First-principles data

GGA-PBEsol predicts that a 5-atom rhenium cluster supported on bare β-Si3N4(0001) (most stable structure located, not reacted with the substrate) (remark: the same calculation in r2SCAN+rVV10 missed its lab check; the surface is metastable, as it has a lower form; the flat form isn't level) has a binding energy per atom against isolated adatoms (positive if bound) of 0.57 eV, an energy per atom relative to the bulk metal of 1.88 eV and a binding energy per atom against free atoms (positive if bound) of 6.91 eV.